Computed values

rSCAN gives the (100) surface of ordered MgS<sub>0.8</sub>Se<sub>0.2</sub> (I4/mmm, no. 139) (3.7 Å film) (remark: doubtful: it includes the strain energy of another functional's geometry) a surface energy σ of 0.69 J/m2.
HSE06 hybrid DFT predicts that the (100) surface of Mg<sub>3</sub>MnO<sub>4</sub> (I4/mmm, no. 139) (6.4 Å film) (remark: not the ground state) has a surface energy σ of 0.85 J/m2.
r2SCAN meta-GGA gives the (010) surface of calcium metatantalate (CaTa<sub>2</sub>O<sub>6</sub>) (C2/m, no. 12) (7.6 Å film) a surface energy σ of 1.06 J/m2.
optB88-vdW gives the (010) surface of Ni3AsS (Pmc21) (12.9 Å film) (remark: doubtful: it includes the strain energy of another functional's geometry) a surface energy σ of 0.93 J/m2.
r2SCAN meta-GGA predicts that the (111) surface of La<sub>3</sub>Sb (Pm-3m, no. 221) (8.5 Å film) has a surface energy σ of 0.77 J/m2.
r2SCAN+SOC predicts that the (100) surface of Y2Se2Te (Immm) (8.4 Å film) has a surface energy σ of 0.81 J/m2.
DFT (PBEsol) predicts that the (101) surface of Hf2Cu2Ga (P4/mbm) (13.2 Å film) has a surface energy σ of 2.18 J/m2.
HSE06 hybrid DFT predicts that the (110) surface of TiTaMo<sub>2</sub> (P4mm, no. 99) (11.1 Å film) (remark: doubtful: it includes the strain energy of another functional's geometry) has a surface energy σ of 2.63 J/m2.
HSE06 hybrid DFT predicts that the (001) surface of orthorhombic YFeO3 (Pnma) (10.3 Å film) (remark: doubtful: it includes the strain energy of another functional's geometry) has a surface energy σ of 0.69 J/m2.
DFT (PBEsol) gives the (101) surface of IrNi<sub>5</sub>Zn<sub>4</sub> (P4/mmm, no. 123) (7.8 Å film) a surface energy σ of 2.20 J/m2.
r2SCAN+D3(BJ) gives the (11-20) surface of BeCd<sub>4</sub>SSe<sub>4</sub> (R3m, no. 160) (6.2 Å film) (remark: doubtful: it includes the strain energy of another functional's geometry) a surface energy σ of 0.46 J/m2.
DFT (PBEsol) gives the (0001) surface of chrome carbide (Cr<sub>3</sub>C<sub>2</sub>) (R-3c, no. 167) (6.8 Å film) a surface energy σ of 3.27 J/m2.